NbMo₂SiN₂ (P4mm, no. 99); RPA@r2SCAN; formation enthalpy: -0.13 eV per atom
Sr₂Rh₄NiSb₃ (P-4m2, no. 115); GGA-PBEsol; formation enthalpy: -0.57 eV per atom